crystal  space group  case  method  remark  result
Ca<sub>3</sub>Be<sub>2</sub>Cu<sub>2</sub>As<sub>4</sub> (calcium beryllium copper arsenide)  P-3m1  -  PET-OMAD-S (machine-learned potential)  -  lowest Γ-point phonon frequency excluding acoustic modes (imaginary reported as negative) 54.62 cm⁻¹
AgGe<sub>2</sub>SiP<sub>4</sub>  Fmm2  -  DFT (PBEsol)  -  B<sub>0</sub> 75 GPa
Zn<sub>2</sub>LaSi<sub>2</sub> (zinc lanthanum silicide)  P4/mmm  -  SCAN+rVV10  -  V/N 18.3 A^3/atom
SnSi<sub>3</sub> (tin silicide)  Pmmn  biaxially strained by -0.75% in the (010) plane  evGW0@r²SCAN  -  calculated direct gap E<sub>g</sub>,dir 0.969 eV
BiSbSeTe2  P2/m  +1.5% uniaxial strain along [010], other dimensions held  r²SCAN+D3(BJ)  without LO-TO splitting  top zone-centre optical mode 169 cm⁻¹
CaLaPdCu  F-43m  -  DFT (r2SCAN)  -  N(E) within ~0.2 eV of E<sub>F</sub> 0.628 states/eV per atom; average Fermi velocity 5.227 10⁵ m/s; ħω_p (directional average) 4.591 eV; orientationally averaged ρλ figure of merit 12.73 10⁻¹⁶ Ω m²
Li2BaTiO4  I-42m  -  DD-RSH-CAM  -  calculated VBM–CBM gap 7.70 eV
intermetallic MgMoIr<sub>2</sub>  P4/mmm  -  PET-OMat-S (machine-learned potential)  -  V/N 15.1 A^3/atom
TiNi5  Cmmm  -  vdW-DF-C09  -  calculated VBM–CBM gap 0.00 eV
intermetallic ZrHfAg  P4/nmm  lattice fixed to that of ZrTaAg  DFT (r2SCAN)  -  average distance from each atom to its closest neighbor 2.890 Å; ⟨d<sub>NN</sub>⟩ (Hf site, 14-fold coordination) 3.183 Å
Cd<sub>2</sub>Sn<sub>2</sub>AsP<sub>2</sub>Sb  C2  -  DFT (PBEsol)  -  heat of formation -0.04 eV/atom
ScInS2  R3m  -  MACE-MPA-0 (machine-learned potential)  -  lowest Γ-point phonon frequency excluding acoustic modes (imaginary reported as negative) 44.83 cm⁻¹
CrRh2Sn  I4/mmm  +1% uniaxial strain along [110]  SevenNet-l3i5 (machine-learned potential)  -  V/N 15.4 A^3/atom
HfZrNi4B4  Cmmm  -  optB88-vdW  -  N(E) within ~0.2 eV of E<sub>F</sub> 0.552 states/eV per atom
GeRu2O6  P-31m  -  DFT (PBEsol)  doubtful: the cell is unstable against strain in DFT  single-crystal elastic constant C11 -21.93 GPa; single-crystal elastic constant C12 581.6 GPa; single-crystal elastic constant C13 192.7 GPa; single-crystal elastic constant C33 344.2 GPa; single-crystal elastic constant C44 176.0 GPa
ZnPd2In  Fm-3m  -  DFT (r2SCAN)  -  V/N 15.8 A^3/atom